BaGaGeSb3 [P21/m] by GGA-PBEsol (remark: doubtful: it relaxed to a cell whose proportions differ from the given one's by over 8%) → average volume per atom 29.7 A^3/atom
Hf2TiSe2Te4, neutral Ti-on-Te antisite (next to 3 Hf) in a sheet, 27-atom cell by HSE → electronic density of states near the Fermi level (within about 0.4 eV) 0.386 states/eV per atom
CoRuSc₆ [#139], neutral vacant Sc site (4-fold site), 32-atom host supercell, chemical potentials taken from the elemental phases by HSE (remark: doubtful: it includes the strain energy of another functional's geometry) → E_f 2.96 eV
Ca₃Li₄Si₂N₆ [#12], substitutional O on the N site (4-fold site), 1-in-12 replacement by r²SCAN → unit-cell parameter a 5.896 Å, unit-cell parameter b 9.686 Å, lattice parameter c 5.900 Å, ⟨d_NN⟩ (dopant site, 2-fold coordination) 1.814 Å, change in average atomic volume 1.149 %
MgGa5 [C2/m] by r²SCAN (remark: doubtful: it includes the strain energy of another functional's geometry) → E_f 0.01 eV/atom
SnCu₂LaSb, (110) slab, t_film ≈ 9 Å, surface ∥ parent {100}_tet, Zn replacing the outermost Cu by GGA-PBEsol → electron work function 3.85 eV
VTi₄C₂N₃ [#160], substitutional As on the N site (site 3 of 3), 1-in-12 replacement by r²SCAN → ΔE_sub 4.27 eV
epsilon-FeSi-type nickel monosilicide, substitutional Ti on the Ni site, 1-in-16 replacement by r²SCAN → ΔE_sub -0.30 eV
TiZrGe [#189] by GGA-PBEsol → average volume per atom 17.6 A^3/atom
CoFe₂ [#164] by MEAM (force field) → C44 64.60 GPa, Voigt-Reuss-Hill Poisson ratio ν_VRH 0.328, longitudinal wave speed c_L in a polycrystal 6.054 km s⁻¹, v_t (polycrystal) 3.064 km s⁻¹, Debye temperature (elastic) 452.1 K
MoTiGe [#62] by LDA → electronic density of states near the Fermi level (within about 0.4 eV) 0.564 states/eV per atom
PdPb₃O₄ [#139] by MACE-MPA-0 (machine-learned potential) → Γ-point frequency of the computational cell's topmost phonon branch 513.5 cm⁻¹